Simulation summary

Calculations on C on Si's site with added H near the interface of SiO2 on the polar faces of 4H-SiC (0.8 Å into the 4H-SiC from interface 1, the Si face, (0001), of 4H-SiC against SiO2) with r2SCAN (remark: one site in one model; not checked against measurements) yield a H binding energy at fixed charge state q = -1 (free-atom reference, positive = bound) of 3.77 eV and a binding energy with respect to free atomic hydrogen for a Fermi level at the 4H-SiC conduction-band edge (positive means favourable) of 3.77 eV.

With r2SCAN, we obtain for Al on In's site with added H near the interface of amorphous Al2O3 on amorphous In3GaZn2O8 (0.1 Å into the amorphous Al2O3 from interface 1) (remark: one site in one model; includes a wider rearrangement of the stack; not checked against measurements) a H binding energy at fixed charge state q = +1 (free-atom reference, positive = bound) of 4.70 eV, an energy released on binding a free H atom, with the Fermi level at the valence-band maximum of amorphous In₃GaZn₂O₈ of 4.61 eV, a H binding energy with E_F at midgap of a-In₃GaZn₂O₈ (free-atom reference, positive = bound) of 4.12 eV and a binding energy of H relative to a free H atom (positive if bound), Fermi level at the CBM of amorphous In₃GaZn₂O₈ of 3.53 eV.

With HSE06, we obtain for H-decorated O vacancy near the interface of amorphous Al₂O₃ on amorphous InGaZnO₄ (z = 2.0 Å into amorphous Al₂O₃, with z = 0 at interface 2) (remark: one site in one model; a lower structure may be missing; the passivant doesn't stay bonded at the defect; a nearby site is lower; a lower state of another sort isn't counted; includes a wider rearrangement of the stack; not checked against measurements) an energy released on binding a free H atom, with the Fermi level at the valence-band maximum of amorphous InGaZnO₄ of 5.36 eV, a H binding energy with E_F at midgap of a-InGaZnO₄ (free-atom reference, positive = bound) of 4.05 eV and a binding energy of H relative to a free H atom (positive if bound), Fermi level at the CBM of amorphous InGaZnO₄ of 2.74 eV.

With HISS, we obtain for O vacancy with added H near the amorphous SiO₂/amorphous InGaZnO₄ interface (model 2) (z = 1.7 Å into amorphous SiO₂, with z = 0 at interface 1) (remark: one site in one model; includes a wider rearrangement of the stack; the passivant doesn't stay bonded at the defect; not checked against measurements) a H binding energy at fixed charge state q = +2 (free-atom reference, positive = bound) of 3.18 eV.

With HSE06, we obtain for N_O with added H near the a-HfO₂/a-InGaZn₄O₇ interface (z = 0.5 Å into amorphous InGaZn₄O₇, with z = 0 at interface 1) (remark: one site in one model; the passivant doesn't stay bonded at the defect; its depth differs with its charge; not checked against measurements) a H binding energy at fixed charge state q = +1 (free-atom reference, positive = bound) of 3.74 eV.

With r2SCAN, we obtain for W_In with added H near the a-HfO₂/a-In₃GaZn₂O₈ interface (z = 1.3 Å into amorphous In₃GaZn₂O₈, with z = 0 at interface 1) (remark: one site in one model; includes a wider rearrangement of the stack; not checked against measurements) a H binding energy at fixed charge state q = +2 (free-atom reference, positive = bound) of 2.73 eV.

Calculations on a regular Si-Si bond with added H near the interface of nitrided SiO2 on Si(001) (1.2 Å deep in Si, measured from interface 1) with HISS (remark: one site in one model; not checked against measurements) yield a BE relative to gas-phase atomic H (E_F − E_V = 0 in Si, positive = favorable binding) of 2.52 eV, a binding energy relative to an isolated H atom with the Fermi level at Si midgap (positive = bound) of 1.82 eV and a binding energy relative to an isolated H atom with the Fermi level at the Si conduction band minimum (positive = bound) of 1.75 eV.

With r2SCAN, we obtain for Sn_Zn with added H near the a-Al₂O₃/a-InGaZn₄O₇ interface (z = 6.8 Å into amorphous InGaZn₄O₇, with z = 0 at interface 1) (remark: one site in one model; not checked against measurements) a H binding energy at fixed charge state q = +2 (free-atom reference, positive = bound) of 1.53 eV, an energy released on binding a free H atom, with the Fermi level at the valence-band maximum of amorphous InGaZn₄O₇ of 3.83 eV, a H binding energy with E_F at midgap of a-InGaZn₄O₇ (free-atom reference, positive = bound) of 3.17 eV and a binding energy of H relative to a free H atom (positive if bound), Fermi level at the CBM of amorphous InGaZn₄O₇ of 2.51 eV.

With HISS, we obtain for an O vacancy with added H near the interface of amorphous HfO2 on amorphous InGa3Zn2O8 (5.8 Å into the amorphous HfO2 from interface 1) (remark: one site in one model; a lower structure may be missing; the passivant doesn't stay bonded at the defect; not checked against measurements) an energy released on binding a free H atom, with the Fermi level at the valence-band maximum of amorphous InGa₃Zn₂O₈ of 6.37 eV, a H binding energy with E_F at midgap of a-InGa₃Zn₂O₈ (free-atom reference, positive = bound) of 4.47 eV and a binding energy of H relative to a free H atom (positive if bound), Fermi level at the CBM of amorphous InGa₃Zn₂O₈ of 2.56 eV.

With r2SCAN, we obtain for an O vacancy with added H near the interface of amorphous Al2O3 on amorphous InGa3Zn2O8 (0.7 Å into the amorphous Al2O3 from interface 1) (remark: one site in one model; includes a wider rearrangement of the stack; not checked against measurements) a H binding energy at fixed charge state q = +1 (free-atom reference, positive = bound) of 4.20 eV.